Simulation summary

non-crystalline Si₃N₄ with 4.3 surface NH₂ and 4.3 surface NH per square nanometer, tricarbonyl(trimethylenemethane)ruthenium adsorbed on a full inhibitor layer of hexafluoroacetylacetone (enol) (bound by Hhfac + NH2* → C5HO2F6* + NH3; 1.7 per nm²), less one molecule per cell,, in-plane cell area 1.16 nm²; r2SCAN+rVV10 (remark: one patch of a glass that a learned potential made; the slab has a lower form); shortest distance from the molecule's C to the surface's H 2.46 Å; Ru height of the precursor above the pristine layer's top heavy atom -0.1 Å; sum of the Bader net atomic charges over the adsorbed molecule 0.00 e